Computed values

GGA-PBEsol gives In5GaAs6 (P31m) a minimum optical phonon frequency ω_min at the Γ point (imaginary modes negative) of 40.16 cm-1, a mean phonon thermal conductivity κph at a temperature of 300 K of 13.67 W/mK, a lattice thermal conductivity κ⊥ (normal to c) at 300 K of 13.36 W/mK, a κL along the c axis at 300 K of 14.29 W/mK and a lattice thermal conductivity (κxx + κyy + κzz)/3 at 300 K with one isotope per element of 13.70 W/mK.